[PET-OMAD-S (machine-learned potential)] Co3NiSi8 in Cmmm, orthorhombic, at 5 GPa: volume = 12.2 Å³ per atom
[HSE06] ZrSnS4, sheet: calculated band gap = 1.14 eV
[MS2] Mg2Mn4S5Se in P3m1, trigonal: largest spin moment on one atom = 4.454 μB
[PBEsol] Li2CuSb in F-43m, cubic, ε_biax = -1% in the (001) plane: calculated band gap = 0.41 eV
[PET-MAD-S 1.6 (machine-learned potential)] RuNiGe4 in R-3m: volume = 16.0 Å³ per atom
[WC] palmierite-type Ba3Nb2O8 in R-3m, +1.8% shear strain between [0001] and [1-100]: calculated smallest direct gap = 4.704 eV
[MACE-MPA-0 (machine-learned potential)] In2Al3Sb2As3 in R3m, rhombohedral: bulk modulus = 53 GPa
[rev-vdW-DF2] GeBi2Sb2Te7 in P-3m1, trigonal: calculated smallest direct gap = 0.248 eV